DFT results

We ran DFT-r2SCAN on the (101) surface of La2Pt5Bi3 (Ibam) and found that its work function is 4.00 eV.

When a W4VGe2Si(100) slab (I4/mcm, #140) is calculated with DFT-r2SCAN, the work function is 4.29 eV.

When an ordered ScAs0.5P0.5(10-14) slab (R-3m, #166) is calculated with DFT (LDA), the work function is 4.62 eV.

When a Re4VB3(102) slab (I4/mcm, #140) is calculated with DFT-PBEsol, the work function is 4.91 eV.

We ran DFT-r2SCAN on a Hf3La2(100) slab (Cmcm, #63) and found that its work function is 2.55 eV.

When an YB2C2(011) slab (Pbam, #55) is calculated with DFT-r2SCAN, the work function is 3.47 eV.

When a ReScC2(10-14) slab (P6_3/mmc, #194) is calculated with DFT-r2SCAN, the work function is 3.80 eV.

We ran DFT-r2SCAN on the (001) surface of Ti10NbV17S48 (C2/m) and found that its work function is 5.43 eV.

We ran DFT-r2SCAN on a Ni2AcSb2(101) slab (P4/nmm, #129) (ISPIN = 1) and found that its work function is 3.07 eV.

We ran DFT-r2SCAN on a GaZnRh2(331) slab (Fm-3m, #225) and found that its work function is 4.61 eV.

When an orthorhombic Ni2BaP4(110) slab (ISPIN = 1) is calculated with DFT-r2SCAN, the work function is 2.84 eV.

When a Ga3Ba7(10-10) slab (P6_3mc, #186) is calculated with r2SCAN+rVV10, the work function is 2.30 eV.

We ran DFT-r2SCAN on a NiNdSi2(110) slab (Cmcm, #63) (ISPIN = 1) and found that its work function is 2.97 eV.

We ran DFT-r2SCAN on a WTa7Si16(013) slab (F222, #22) and found that its work function is 4.43 eV.

We ran r2SCAN+rVV10 on a Sn2LiTe3(010) slab (Immm, #71) and found that its work function is 4.71 eV.

When a W2TiB4(015) slab (Pmma, #51) is calculated with DFT-r2SCAN, the work function is 4.68 eV.

We ran DFT-r2SCAN on the (110) surface of Ni9SiTe2 (I4/mmm) (no spin) and found that its work function is 4.32 eV.

When the (001) surface of NbMoAs2S4 (P21/c) is calculated with DFT-r2SCAN, the work function is 6.22 eV.

When an Ag14Pd3Ba2(10-10) slab (R-3m, #166) is calculated with DFT-r2SCAN, the work function is 3.64 eV.

We ran DFT-r2SCAN on an AuBa(111) slab (Cmcm, #63) and found that its work function is 2.41 eV.

When the (101) surface of Ba2Cu5Si2 (C2/m) is calculated with DFT-r2SCAN, the work function is 3.14 eV.

We ran DFT-r2SCAN on a Ni3Hf(110) slab (Pm-3m, #221) (ISPIN = 1) and found that its work function is 4.31 eV.

We ran DFT-r2SCAN on the (01-12) surface of Y2BiO2 (P-3m1) and found that its work function is 3.57 eV.

When a RhMnB2(210) slab (P2_1/c, #14) is calculated with DFT-r2SCAN, the work function is 4.88 eV.

When an Al6Ru2Ni3(01-13) slab (P-3m1, #164) (ISPIN = 1) is calculated with DFT-r2SCAN, the work function is 4.65 eV.

When the (001) surface of RhIrP (P42/mmc) is calculated with DFT-r2SCAN, the work function is 5.03 eV.

When a CoCrB(112) slab (Pnma, #62) is calculated with DFT-r2SCAN, the work function is 4.68 eV.

When the (0001) surface of Cu2Hg5Ti4Te6S2 (P-3m1) is calculated with DFT-r2SCAN, the work function is 5.76 eV.

When a Bi2Au5Sb4(11-2) slab (C2/c, #15) is calculated with r2SCAN+D4, the work function is 4.48 eV.

We ran DFT-PBEsol on an Au2AgZr6(010) slab (Fmmm, #69) and found that its work function is 3.87 eV.

When a Ti7O13(110) slab (C2/m, #12) is calculated with DFT-r2SCAN, the work function is 4.26 eV.

When a Ni2CaSi2(102) slab (I4/mmm, #139) (ISPIN = 1) is calculated with DFT-r2SCAN, the work function is 3.48 eV.